| compound | space group | method | energy of mixing ΔE$_{mix}$ (reference states: In$_2$Ga$_2$PAs$_3$ and In$_2$Al$_2$PAs$_3$, both in space group Pmm2) [meV atom⁻¹] |
|---|---|---|---|
| In2AlGaPAs3 | Pmm2, #25 | r²SCAN | 4.568 |